dissociation of adsorbed SiF3 into adsorbed SiF2 and F on Mo(111); optB88-vdW//rev-vdW-DF2 (remark: the same calculation in rev-vdW-DF2 missed its lab check); forward barrier Ea,fwd, referenced to the adsorbed reactant: 0.52 eV